compound  symmetry  system  functional  remark  result
monoclinic K2AsBr5  #5  with the lattice vectors of K2SbBr5  DFT-r2SCAN  -  mean electronic relative permittivity 2.794; long-wavelength refractive index (mean over directions) 1.671
tetragonal CaPbTe2  #123  -  DFT-PBEsol  doubtful  mean electronic relative permittivity 17.18; mean lattice thermal conductivity at 300 K 3.618 W/(m K); lattice thermal conductivity across the c axis at 300 K 3.414 W/(m K); lattice thermal conductivity along the c axis at 300 K 4.026 W/(m K); mean lattice thermal conductivity at 300 K with a single isotope of each element 3.656 W/(m K); long-wavelength refractive index (mean over directions) 4.146
monoclinic LaAsS2  #8  -  DFT-r2SCAN  doubtful  mean electronic relative permittivity 6.262; long-wavelength refractive index (mean over directions) 2.502
Be3Zn2SeTe4  R3m  -  DFT-PBEsol  doubtful  mean electronic relative permittivity 7.843; long-wavelength refractive index (mean over directions) 2.800